DFT results

[PBEsol] OH-terminated α-cristobalite SiO2(101) with 4.9 single Si-OH groups per nm², band of the antisymmetric C-H stretch of CH3 bonded to two Al (the lower in wavenumber of 2 such; one mode per cell) at the reacting site after the step O-SiMe3* + Al2Me6 → O-Al2Me5* + SiMe4 (earlier: SiMe3(NMe2) binds at O-H and loses NMe2 as HNMe2), in-plane cell area of 1.6 nm² (remark: the product may have lower forms): mean length of the stretching bonds = 1.106 Å